When the breaking of the Si–N bond by aqueous H3PO4 in a Si(NHSiH3)(OSiH3)(OH)-NHSiH3 cluster representing silicon oxynitride (3 additional explicit water molecules, 1 M etchant, associative mechanism) is calculated with ωB97M-V/C-PCM//B3LYP-D4 (remark: this method missed its lab check; ωB97M-V's Si-N barriers are far below those from measured etch rates), the ΔG‡ at 25 °C (maximum rise in G from the reactants or any prior minimum) is 43.0 kJ/mol and the log10 of the per-bond transition state theory rate in s⁻¹ at 25 °C in 1 M etchant is 5.3. When the aqueous cleavage of the Si-Cl bond of Si(OSiH3)(OH)2-Cl (a cluster model of SiO2 with leftover Cl) by water (alt. to lowest path found, associative mechanism, pure H₂O, 3 additional explicit H₂O) is calculated with DLPNO-CCSD(T)/CBS//B3LYP-D4 plus ωB97M-V/SMD solvation (remark: this method missed its lab check), the ΔG‡ at 25 °C (maximum rise in G from the reactants or any prior minimum) is 45.6 kJ/mol. We ran ωB97M-V/C-PCM//B3LYP-D4 on the aqueous cleavage of the Sn-O bond of Sn(OH)3-OSn(OH)2CH3 (a cluster model of a tin-oxo resist) by water (microsolvated by 3 additional waters, hydrolysis in pure water) (remark: this method missed its lab check; the metal has fewer neighbors than in many solids, so may react far more easily than its film; the metal may hold too few waters; ωB97M-V's barriers on metals are below measured ones; forms with a further bridge, which can be much lower, were left out) and found that its ΔG‡ at 25 °C (maximum rise in G from the reactants or any prior minimum) is 40.0 kJ/mol and its log10 of the per-bond transition state theory rate in s⁻¹ at 25 °C in pure H2O is 5.8. When the aqueous cleavage of the Si-O bond of SiH(OSiH3)2-OSiH3 (a cluster model of hydrogen silsesquioxane) by acid hydrolysis with H3O⁺ (3 further explicit waters, etchant at 1 mol/L, associative path) is calculated with r2SCAN-D4/SMD//B3LYP-D4 (remark: this method missed its lab check; probably too high, as the hydronium must stay beside the bond), the ΔG‡ at 25 °C (maximum rise in G from the reactants or any prior minimum) is 86.0 kJ/mol and the log10 of the per-bond transition state theory rate in s⁻¹ at 25 °C in 1 M etchant is -2.3.